r²SCAN with hybrid band edges predicts that amorphous Hf0.8Mg0.2O1.31N0.33 on GaN (remark: a learned potential made the glass) has a valence band discontinuity (barrier for holes from GaN into Hf$_{0.8}$Mg$_{0.2}$O$_{1.31}$N$_{0.33}$) of 0.222 eV.

r²SCAN with HSE06 band edges predicts that crystalline Ti$_{3}$Ag on an a-HfO$_{2}$ substrate, with 2 interfacial O atoms per nm² (remark: a learned potential made the glass; doubtful) has a hole injection barrier of 4.31 eV.

r²SCAN with HSE06 band edges gives Hf$_{3}$Ti on an a-Al$_{2}$O$_{3}$ substrate (remark: a learned potential made the glass; doubtful) a hole injection barrier of 4.69 eV.

r²SCAN with HSE06 band edges predicts that largely disordered Ca3Al on amorphous Al2O3 (remark: a learned potential made the glass; doubtful) has a hole injection barrier of 5.237 eV.

r²SCAN with HSE06 band edges predicts that largely disordered Al3Sr on amorphous ZrO2 with 2 O/nm² between them (remark: a learned potential made the glass; doubtful) has a hole injection barrier of 4.395 eV.

r²SCAN with HSE06 band edges gives AlCr on amorphous HfO2 (remark: a learned potential made the glass; doubtful) a hole injection barrier of 4.53 eV.

r²SCAN with HSE06 band edges predicts that Al3W on amorphous HfO2 (remark: a learned potential made the glass; doubtful) has a hole injection barrier of 4.417 eV.

r²SCAN with hybrid band edges predicts that a-LaO$_{0.91}$N$_{0.39}$ on 4H-SiC (remark: a learned potential made the glass) has a valence band discontinuity (barrier for holes from 4H-SiC into LaO0.91N0.39) of 0.088 eV.